Calculated properties

Task: estimate the HSE06 on r²SCAN geometries result for an In atom (bonded to 5 O; 3.47 Å from the defect) at interstitial H (charge +1; as a hydroxyl; nearest metals Zn at 2.3 Å, Ga at 2.5 Å, Ga at 2.6 Å, Zn at 2.7 Å and Ga at 3.1 Å) in amorphous In-Ga-Zn oxide (In:Ga:Zn = 1:3:6) (remark: such values missed their lab check, which had only other elements; a learned potential made the glass).
Answer: C_Q (e²qQ/h) of ¹¹⁵In 267 MHz

Task: estimate the DFT (r2SCAN) result for an In atom (bonded to 5 O; 3.83 Å from the defect) at interstitial H (charge +1; as a hydroxyl; nearest metals Zn at 2.4 Å, Zn at 2.5 Å, Zn at 2.5 Å, In at 2.6 Å and In at 2.7 Å) in amorphous In-Ga-Zn-O (In:Ga:Zn = 5:1:3) (remark: such values missed their lab check, which had only other elements; a learned potential made the glass; the structure isn't a minimum in HSE06; includes a lasting rearrangement of the glass; the sign means little, as η is near 1).
Answer: C_Q (e²qQ/h) of ¹¹⁵In -272 MHz and quadrupole asymmetry parameter η 0.98

Q: What does DFT (r2SCAN) give for an In atom (bonded to 5 O; to 6 O without the defect; 2.86 Å from the defect) at interstitial H (charge +1; as a hydroxyl; nearest metals Zn at 2.4 Å, In at 2.8 Å, In at 2.8 Å, In at 2.9 Å and In at 3.2 Å) in In-Zn-O in the amorphous phase (In:Zn at. ratio 2:1) (remark: such values missed their lab check, which had only other elements; a learned potential made the glass)?
A: The C_Q (e²qQ/h) of ¹¹⁵In is -269 MHz and the quadrupole asymmetry parameter η is 0.72.

Q: What does LAK on r²SCAN geometries give for an In atom (bonded to 5 O; 3.21 Å from the defect) at interstitial H (charge -1; as H on metal; nearest metals Zn at 1.6 Å, In at 2.4 Å, Ga at 2.9 Å, In at 3.0 Å and In at 3.0 Å) in amorphous In-Ga-Zn oxide (In:Ga:Zn = 4:1:1) (remark: such values missed their lab check, which had only other elements; a learned potential made the glass; usually not the lowest form at this charge)?
A: The C_Q (e²qQ/h) of ¹¹⁵In is -219 MHz.